DFT results

r2SCAN predicts that Au5Cu3 (I4mm, no. 107) (under 8 GPa pressure) has a lattice constant a of 3.959 Å, a lattice constant c of 14.98 Å, a density of 16.62 g/cm³, a mean distance to the nearest neighbour of 2.634 Å, a shortest distance from Cu to its first shell of neighbours of 2.554 Å and a longest distance from Cu to its first shell of neighbours of 2.800 Å.
HSE06 gives Ba2Ag2Te2Se (C2/m, no. 12) a lattice constant a of 15.35 Å, a lattice constant b of 4.787 Å, a lattice constant c of 7.042 Å, a density of 5.585 g/cm³, a mean distance to the nearest neighbour of 2.869 Å and a β of the conventional cell of 108.6 °.
PBEsol gives MnGaSn (I4/mmm, no. 139) (FM ordering) a lattice constant a of 4.075 Å, a lattice constant c of 12.23 Å, a density of 7.961 g/cm³ and a mean distance to the nearest neighbour of 2.619 Å.
PBEsol gives Sn4SbAs2 (Fmm2, no. 42) a lattice constant a of 8.207 Å, a lattice constant b of 8.242 Å, a lattice constant c of 12.22 Å, a density of 5.999 g/cm³ and a mean distance to the nearest neighbour of 2.736 Å.
r2SCAN+D3(BJ) gives MgCu2F12 (P-4m2, no. 115) (under 1 GPa pressure) a lattice constant a of 5.551 Å, a lattice constant c of 5.982 Å, a density of 3.417 g/cm³, a mean distance to the nearest neighbour of 1.805 Å, a shortest distance from Cu to its first shell of neighbours of 1.738 Å and a longest distance from Cu to its first shell of neighbours of 1.788 Å.
HSE06 predicts that RaAs2O6 (P-31m, no. 162) (under uniaxial strain of +2.4% in the [1-100] direction) has a lattice constant a of 4.983 Å, a lattice constant c of 6.002 Å, a density of 6.177 g/cm³, a mean distance to the nearest neighbour of 1.939 Å, a shortest distance from Ra to its first shell of neighbours of 2.751 Å and a longest distance from Ra to its first shell of neighbours of 2.760 Å.
HSE06 predicts that ScAl5B2N8 (P3m1) has a lattice constant a of 3.033 Å, a lattice constant c of 19.59 Å, a density of 3.336 g/cm³ and a mean distance to the nearest neighbour of 1.772 Å.
r2SCAN+rVV10 predicts that Ga5N4Sb (R3m, no. 160) (biaxial ε∥ = +0.5%, (0001) plane) has a lattice constant a of 3.185 Å, a lattice constant c of 49.75 Å, a density of 5.999 g/cm³, a mean distance to the nearest neighbour of 2.027 Å, a shortest distance from Sb to its first shell of neighbours of 2.699 Å and a longest distance from Sb to its first shell of neighbours of 2.699 Å.
HSE06 predicts that BaMg2P2O8 (P-3, no. 147) (biaxial ε∥ = -3%, (0001) plane) has a lattice constant a of 5.173 Å, a lattice constant c of 8.333 Å, a density of 3.232 g/cm³, a mean distance to the nearest neighbour of 1.672 Å, a shortest distance from O to its first shell of neighbours of 1.506 Å and a longest distance from O to its first shell of neighbours of 1.535 Å.
r2SCAN gives CdZn4O5 (Immm) a lattice constant a of 3.065 Å, a lattice constant b of 4.433 Å, a lattice constant c of 15.47 Å, a density of 7.174 g/cm³, a mean distance to the nearest neighbour of 2.118 Å and a shortest distance from Cd to its first shell of neighbours of 2.217 Å.
PBEsol predicts that CaUSi4 (Pmma) (remark: not the ground state) has a lattice constant a of 3.919 Å, a lattice constant b of 3.979 Å, a lattice constant c of 14.04 Å, a density of 5.924 g/cm³ and a mean distance to the nearest neighbour of 2.539 Å.
PBEsol predicts that Mn2NiAl3 (P4/mmm, no. 123) has a lattice constant a of 2.761 Å, a lattice constant c of 9.715 Å, a density of 5.595 g/cm³ and a mean distance to the nearest neighbour of 2.522 Å.
r2SCAN predicts that Bi2WO6 (C2/m, no. 12) (biaxial ε∥ = -1%, (100) plane) has a lattice constant a of 16.39 Å, a lattice constant b of 3.780 Å, a lattice constant c of 8.171 Å, a density of 9.351 g/cm³, a mean distance to the nearest neighbour of 2.050 Å and a shortest distance from Bi to its first shell of neighbours of 2.289 Å. When unstrained Bi2WO6 (Pca21) is measured, the density is 9.5 g/cm³.
r2SCAN predicts that Ti2PdNiSi4 (Pm) (-2.4% uniaxial strain along [010]) has a lattice constant a of 4.996 Å, a lattice constant b of 3.737 Å, a lattice constant c of 5.875 Å, a density of 5.668 g/cm³, a mean distance to the nearest neighbour of 2.439 Å and a shortest distance from Si to its first shell of neighbours of 2.365 Å.
r2SCAN predicts that Hf4ZrRh (P4/mmm, no. 123) (under uniaxial strain of -1% in the [001] direction) has a lattice constant a of 3.234 Å, a lattice constant c of 11.81 Å, a density of 12.21 g/cm³, a mean distance to the nearest neighbour of 2.958 Å, a shortest distance from Rh to its first shell of neighbours of 2.805 Å and a longest distance from Rh to its first shell of neighbours of 2.805 Å.
PBEsol gives TiRhCoIn (I-4m2, no. 119) a lattice constant a of 4.345 Å, a lattice constant c of 6.143 Å, a density of 9.294 g/cm³ and a mean distance to the nearest neighbour of 2.660 Å.